Computed values

ZnGaAl14 in Amm2 was studied in DFT-r2SCAN, where its interband ε2 (0.5 eV) equals 186, its interband ε2 (0.75 eV) equals 178, its interband ε2 (1 eV) equals 84, its interband ε2 (1.25 eV) equals 68, its interband ε2 (1.5 eV) equals 50 and its interband ε2 (2 eV) equals 20.
Within DFT-r2SCAN, Ca3YHf2As6 in C2/m is found to have a reflectance (450 nm) of 30 %, a reflectance (550 nm) of 41 %, a reflectance (633 nm) of 40 % and a reflectance (650 nm) of 40 %.
The Mössbauer hyperfine parameters of 119Sn in LaNiRhGaSn in P4/nmm was studied in DFT-r2SCAN, where its isomer shift against CaSnO3 or SnO2 (Sn) equals 1.68 mm/s, its quadrupole splitting (Sn) equals -0.12 mm/s, its field gradient Vzz (Sn) equals 1.39 ×10²¹ V/m² and its field gradient's asymmetry (Sn) equals 0.00.
La6Cu5Au in Immm was studied in DFT-r2SCAN, where its nearest neighbours (La–Cu) equals 3.12 Å and its nearest neighbours (La–Au) equals 3.21 Å.
Y2Mg3Au4 in P-3m1 was studied in DFT-r2SCAN, where its nearest neighbours (Au–Au) equals 2.77 Å, its nearest neighbours (Mg–Au) equals 2.78 Å and its nearest neighbours (Y–Au) equals 2.95 Å.
Within r2SCAN shifted to the HSE06 gap, Rb3AcTa2O8 in P-3m1 is found to have an onset of direct absorption at 1 per μm of 6.26 eV, a calculated onset above band gap of 0.72 eV, an onset of direct absorption at 10 per μm of 6.83 eV, a direct absorption at 589 nm of 0.00 per μm and an efficiency of an ideal solar cell 0.5 μm thick by direct absorption of 0.0 %.
CaLaNi2In4 in Amm2 was studied in DFT-r2SCAN, where its field gradient Vzz (Ca) equals 2.17 ×10²¹ V/m², its field gradient's asymmetry (Ca) equals 0.97, its quadrupole coupling size (Ca) equals 2.14 MHz, its highest NQR line (Ca) equals 0.412 MHz, its field gradient Vzz (La) equals 8.09 ×10²¹ V/m² and its field gradient's asymmetry (La) equals 0.18.
Zr6FeZn in I4/mmm was studied in DFT-r2SCAN, where its states at the Fermi level per eV per atom of its element (Zr 4d) equals 0.72, its states at the Fermi level per eV per atom of its element (Fe 3d) equals 0.57 and its states at the Fermi level per eV per atom of its element (Zn 3d) equals 0.010.
Within DFT-r2SCAN, La2NiRh3 in R-3m is found to have a width of hyperbolic range of 0.00 eV and a mean interband ε2 from 800 to 2500 nm of 46.
BaZnSe2 in P42/m was studied in r2SCAN+rVV10, where its shear modulus equals 13.3 GPa, its Young's modulus equals 34.2 GPa, its Poisson ratio equals 0.29, its density equals 4.30 g/cm³, its hydrostatic bulk modulus equals 26.6 GPa and its universal anisotropy index equals 0.57.
C4H12Br4PtS2 in P2_1/c was studied in r2SCAN with spin–orbit coupling, where its valence spin splitting equals 0.00 meV, its valence spin splitting coefficient α equals 0.00 eV Å, its conduction spin splitting equals 0.00 meV and its conduction spin splitting coefficient α equals 0.00 eV Å.
Within DFT-r2SCAN, LaNiCuGa2 in P4/nmm is found to have a plasma frequency of 4.54 eV, a rms Fermi velocity of 4.41 ×10⁵ m/s, a resistivity times mean free path of 11.3 ×10⁻¹⁶ Ω m², a lowest plasma frequency of 3.42 eV, a highest plasma frequency of 5.01 eV and a resistivity times mean free path along best axis of 9.07 ×10⁻¹⁶ Ω m².
Zr5MnSb2 in I4/mcm was studied in DFT-r2SCAN, where its elastic constant (C11) equals 220 GPa, its elastic constant (C12) equals 80.7 GPa, its elastic constant (C13) equals 59.8 GPa, its elastic constant (C33) equals 178 GPa, its elastic constant (C44) equals 44.2 GPa and its elastic constant (C66) equals 82.9 GPa.
Within DFT-r2SCAN, the Mössbauer hyperfine parameters of 119Sn in CaPd4InSn2 in R-3m is found to have an isomer shift against CaSnO3 or SnO2 (Sn) of 1.75 mm/s, a quadrupole splitting (Sn) of -0.55 mm/s, a field gradient Vzz (Sn) of 6.65 ×10²¹ V/m² and a field gradient's asymmetry (Sn) of 0.00.
ScNbMn4 in R3m was studied in DFT-r2SCAN, where its volume equals 15.6 Å³/atom.
Within r2SCAN+rVV10, In4Bi3 in R-3 is found to have a resistivity times mean free path along worst axis of 27.3 ×10⁻¹⁶ Ω m².
Within DFT-r2SCAN, ScMgIn6 in P4/mmm is found to have a calculated band gap of 0.00 eV.
Within DFT-r2SCAN, Sc2RuGeSi in C2/m is found to have a states at the Fermi level of 0.52 per eV per atom.
Within DFT-r2SCAN, KScP2O7 in P2_1/c is found to have an electron density of states mass of 19 m_e, an effective density of conduction states at 300 K of 2.1e+21 per cm³, a distance to the next conduction band of 0.00 eV, a hole mass of 6.3 m_e, a hole density of states mass of 5.8 m_e and an effective density of valence states at 300 K of 3.5e+20 per cm³.
Within r2SCAN+rVV10, KAlS4 in P-1 is found to have a volume of 25.1 Å³/atom.
CoC4N6 in Pnnm was studied in r2SCAN shifted to the HSE06 gap, where its onset of direct absorption at 1 per μm equals 4.12 eV, its calculated onset above band gap equals 0.13 eV, its onset of direct absorption at 10 per μm equals 5.33 eV, its direct absorption at 589 nm equals 0.00 per μm and its efficiency of an ideal solar cell 0.5 μm thick by direct absorption equals 0.0 %.
Hf2TaIr in P4/mmm was studied in DFT-r2SCAN, where its nearest neighbours (Hf–Ir) equals 2.83 Å and its nearest neighbours (Hf–Ta) equals 2.96 Å.
Within r2SCAN+U+rVV10, Tl2Cu3NpF12 in R-3m is found to have an energy above hull of 84 meV/atom, a density of 5.89 g/cm³ and a formation energy with spin-orbit coupling of -2.398 eV/atom.
SrGa4O7 in Pmn2_1 was studied in DFT-r2SCAN, where its electron density of states mass equals 0.36 m_e, its effective density of conduction states at 300 K equals 5.4e+18 per cm³, its distance to the next conduction band equals 1.03 eV, its hole mass equals 5.6 m_e, its hole density of states mass equals 11 m_e and its effective density of valence states at 300 K equals 9.6e+20 per cm³.